Calculated properties

Compound & Symmetry & Case & Functional & Remark & Result & experiment \\
\hline
Cd4HgZnTe6 & Cm & neutral Te vacancy (site 1 of 6), 36-atom cell, from the pure elements & PBEsol+D3 & doubtful: it includes the strain energy of another functional's geometry & energy of formation 2.99 eV & - \\
Cu$_4$Sn$_3$Bi & Pmm2, No. 25 & Sb atom occupying a Bi lattice site, 1 out of 4 & LDA & - & DOS within ~0.4 eV of E$_F$ 0.356 states/eV per atom & - \\
LiCuRuBr$_6$ & R3, No. 146 & - & HSE06 & - & largest atomic spin magnetic moment 1.034 Bohr magnetons & - \\
(100)-oriented K$_3$InBr$_4$ surface & I4/mmm, No. 139 & thickness t = 13.1 Å & r2SCAN+D3(BJ)-ATM & - & valence band maximum below the vacuum level 4.67 eV & - \\
SmCoGa$_5$ & P4/mmm, No. 123 & Sn atom occupying a Ga lattice site (3-fold site), 1 out of 20 & PBEsol & not the ground state & DOS within ~0.4 eV of E$_F$ 1.246 states/eV per atom; spin polarization P close to the Fermi level 73.39 %; net μ$_{spin}$ per cell 22.71 Bohr magnetons; largest atomic spin magnetic moment 5.439 Bohr magnetons & - \\
cobalt(II) dicyanamide (CoC$_4$N$_6$) & Pnnm, No. 58 & S atom occupying a N lattice site (next to 1 C), 1 out of 24 & r2SCAN+rVV10 & doubtful: it includes the strain energy of another functional's geometry & substitution energy E$_{sub}$ 1.49 eV & - \\
(010)-oriented Cu$_2$AsSe$_2$S surface & Cmc2$_1$, No. 36 & thickness t = 7.3 Å & r2SCAN & - & mean nearest-neighbour distance 2.256 Å; extent of the slab's atomic coordinates along the surface normal 4.983 Å; shortest interatomic distance d$_{min}$ 2.191 Å & - \\
HfSn$_3$S$_5$Se$_3$ & Pm, No. 6 & neutral vacant S site (site 2 of 5), 36-atom supercell & HSE06+D3(BJ) & doubtful: the k-mesh, or the interpolation on it, may be too coarse & theoretical widest band gap in the vicinity of the Fermi level 0.948 eV & - \\
Sc$_4$TiAs$_5$ & I4/m, No. 87 & neutral vacant As site (next to 4 Sc and 2 Ti), relative to the pure elements, supercell of 40 atoms & LDA & doubtful: it includes the strain energy of another functional's geometry & energy of formation 3.38 eV & - \\
MgCdPt3Si & R3m & - & r2SCAN & doubtful: the average over energy may be far from the value at the Fermi level itself, and can even change the other way & DOS within ~0.4 eV of E$_F$ 0.245 states/eV per atom & - \\
Co$_7$Ni$_2$ & P$\bar{3}$1m, No. 162 & - & PBEsol & - & incompressibility 240 GPa & - \\
HfTa & Pm$\bar{3}$m, No. 221 & - & r2SCAN & doubtful & ΔH$_{mix}$ from the Im$\bar{3}$m end members Ta and Hf 122.4 meV per atom & - \\
Pt5Cu6 & P1 & neutral Cu-on-Pt antisite (site 4 of 5), 33-atom cell & HSE06 & - & DOS within ~0.4 eV of E$_F$ 0.378 states/eV per atom & - \\
V$_2$Ru$_4$GaSi & P4$_2$/mmc, No. 131 & - & r2SCAN & - & DOS within ~0.4 eV of E$_F$ 0.575 states/eV per atom; spin polarization P close to the Fermi level 33.58 %; largest atomic spin magnetic moment 0.509 Bohr magnetons; E$_{mix}$ (ref. VRu$_2$Ga and VRu$_2$Si, both P42/mmc) -9.725 meV per atom & - \\
GeSbSe$_3$ & R$\bar{3}$, No. 148 & - & r2SCAN+D3(BJ) & - & orientationally averaged effective hole mass (harmonic average) 0.378 m₀; G$_{VRH}$ 15.64 GPa; Young's modulus E in the Hill approximation 39.85 GPa; elastic stiffness coefficient c$_{11}$ 79.70 GPa; elastic stiffness coefficient c$_{12}$ 28.61 GPa; elastic stiffness coefficient c$_{13}$ 12.73 GPa & - \\
Li$_2$PtBr$_6$ & P$\bar{3}$1m, No. 162 & - & mBEEF & - & theoretical minimum vertical band gap 2.294 eV & - \\
ordered InP$_{0.375}$As$_{0.625}$ & R3m, No. 160 & neutral As-on-P antisite (site 2 of 3), relative to the pure elements, supercell of 48 atoms & r2SCAN-L & doubtful: it includes the strain energy of another functional's geometry & energy of formation -0.02 eV & - \\
(100)-oriented MgCd$_2$O$_3$ surface & Cmc2$_1$, No. 36 & thickness t = 5.3 Å & HSE06 & - & valence band maximum below the vacuum level 6.22 eV & - \\
potassium tantalum oxide (KTaO$_3$) & C2/m, No. 12 & neutral vacant K site, 30-atom supercell & PBEsol & - & net μ$_{spin}$ per cell 1 Bohr magnetons; largest atomic spin magnetic moment 0.146 Bohr magnetons & - \\
(010)-oriented PbCdOCl$_2$ surface & P2$_1$/c, No. 14 & thickness t = 12.0 Å & r2SCAN+rVV10 & - & valence band maximum below the vacuum level 7.10 eV & - \\
ZnTe & Pmmn & (001) surface, 8.6 Å film & BEEF-vdW & - & work function φ 5.14 eV & ZnTe (F-43m): work function = 5.43 eV \\
(010)-oriented HfNb$_{11}$ surface & Cmmm, No. 65 & thickness t = 20.9 Å & HSE12s & - & theoretical band gap E$_g$ 0.00 eV & - \\
ordered GeSe$_{0.5}$Te$_{0.5}$ & Pmc2$_1$, No. 26 & 2D form, 2L & r2SCAN+rVV10 & doubtful: the cells may differ in a second way, such as a distortion that only some of them made, so their differences needn't come from the stated change & electron affinity χ 3.61 eV & - \\
Ag$_2$Zn$_2$Sn & P4/mbm, No. 127 & Au atom occupying a Zn lattice site, 1 out of 12 & r2SCAN & doubtful & substitution energy E$_{sub}$ -0.60 eV & - \\